compound  space group  system  theory  remark  result
PF_ads → F_ads + P_ads on the (0001) surface of ruthenium  -  -  r2SCAN+rVV10//rev-vdW-DF2  the same calculation in rev-vdW-DF2 missed its lab check  activation barrier from the adsorbed reactant 0.96 eV
non-crystalline Al2O3 carrying 7.2 fluorine atoms per nm² of surface  -  surface Al atom (bonded to F and 3 O; 1.6 Å below the adsorbate-free surface's top heavy atom) beside intact adsorbed NH3, adsorption density 0.90 nm⁻²  PBEsol ΔSCF on r2SCAN+rVV10 geometries  its lab check passed, but had no case like this; one small patch, and a learned potential made the glass; the surface is metastable, as it has a lower form; its calibration, in a metal, may not carry over; a bond of the surface opens  core-level Al 2p3/2 binding energy (from the vacuum level of the adsorbate-free surface, calibrated to one measured line) 80.83 eV
IGZO (InGaZnO4)  P2/m, No. 10  beryllium hopping between interstitial positions, with its cations ordered, path: the lowest for long-range travel along one line, charge +2  r2SCAN  not checked against measurements  migration barrier 1.19 eV
M-phase (P21/c) HfO2 (110) film with 8 layers of metal ions and vacuum on both sides  -  ε_∥ = +1.5% (biaxial), no surface passivation  r2SCAN+rVV10  not checked against measurements  mean cation Bader charge in cation layer 1 (counted from the surface, mean of both faces) 2.58 e; mean cation Bader charge in cation layer 2 (counted from the surface, mean of both faces) 2.64 e; mean cation Bader charge in cation layer 3 (counted from the surface, mean of both faces) 2.65 e; mean cation Bader charge in cation layer 4 (counted from the surface, mean of both faces) 2.65 e
alpha-quartz SiO2  P3221  C on O's site next to interstitial K, charge +2, C1 symmetry, local vibrational mode: the only one, in a phonon gap  PBEsol at r2SCAN's lattice  its lab check passed, but had no case like this; may lie within the host's longitudinal optical band  harmonic wavenumber 895 cm-1
reaction MoCp2* + H* → Mo(Cp)* + CpH* on Mo(110)  -  -  r2SCAN+rVV10//rev-vdW-DF2  the same calculation in rev-vdW-DF2 missed its lab check; the saddle is only one stage's, and another may be higher; DFT didn't follow the whole path  activation barrier from the separately adsorbed reactants 1.78 eV
SiHCl3/Si(100)-(2×1)-Cl (one Cl bonded to each dimer atom)  -  associative (non-dissociative) adsorption at 0.85 nm⁻²  rev-vdW-DF2//r2SCAN+rVV10  not checked against measurements  adsorption energy (negative if bound) -0.24 eV
gas-phase reaction MoOCl4 + cyclo[CH2SiH2CH2SiH2] → MoO(CH2SiH2CH2SiH2Cl)Cl3  -  second reactant: a molecular model of a carbosilane ring of two Si; surface modeled: a low-k organosilicate  PBE0-D3(BJ)//ωB97X-D3(BJ) (ωB97X-V for some structures)  not checked against measurements  activation enthalpy at 298 K (from separated reactants, singlet path) 101.1 kJ/mol
gas-phase reaction C2H4 → C2H2 + H2  -  -  PBE0-D3(BJ)  not checked against measurements  reaction enthalpy at 298 K 204.6 kJ/mol; reaction entropy at 298 K and 1 bar 111 J/(mol K)
fluorinated m-ZrO2(-111) with 18.0 F/nm²  -  reaction Zr* + F* + Sn(acac)2(g) → Zr(acac)* + SnF(acac)(g) at a top Zr atom (originally bonded to already come out onto the surface, 6.4 Å from its site, and has 6 F), rebuilt surface structure, A_cell = 1.33 nm²  r2SCAN+rVV10  not checked against measurements; includes a rearrangement of the surface; the surface has many rebuilt forms, and lower ones may exist; the surface is metastable, as it has a lower form  reaction energy of the ligand's uptake -1.12 eV
pristine anatase TiO2(101)  -  etch step COF2(g) → COF (on 1 O and 1 Ti) + F (on 1 Ti) (COF2 breaking its C-F bond), 1.16 nm² surface cell  HSE06-D3(BJ)//r2SCAN+rVV10  -  theoretical gap of the thin slab with its surface states (before the step) 4.04 eV; highest occupied level of the slab (before the step, relative to vacuum) -8.58 eV; lowest unoccupied level of the slab (before the step, relative to vacuum) -4.54 eV; theoretical gap of the thin slab with its surface states (with the products adsorbed) 4.04 eV
gas-phase electron-impact dissociative ionization TeF + e⁻ → Te⁺ + F + 2e⁻  -  -  CCSD(T)//ωB97X-D3(BJ)  not checked against measurements  thermochemical threshold energy at 0 K 12.33 eV
H + Pd system (two neutral atoms in free space)  -  most stable electronic state found within the spin-unrestricted approach  scalar-relativistic r2SCAN  -  net number of unpaired spins (0.05 Å apart) 1; net number of unpaired spins (0.07 Å apart) 1; net number of unpaired spins (0.1 Å apart) 1; net number of unpaired spins (0.125 Å apart) 1; net number of unpaired spins (0.15 Å apart) 1; net number of unpaired spins (0.2 Å apart) 1
gaseous TiCl3  -  name: titanium trichloride  CCSD(T)//ωB97X-D3(BJ)  not checked against measurements  vertical electron affinity 1.57 eV; adiabatic electron affinity 1.96 eV; anion vertical detachment energy 2.49 eV
gas-phase dissociative electron attachment e⁻ + MoOCl(NEt2) → MoCl(NEt2) + O⁻  -  -  r2SCAN-D4//ωB97X-D3(BJ)  not checked against measurements; a ground state's spin is unsure  thermochemical threshold energy at 0 K 5.15 eV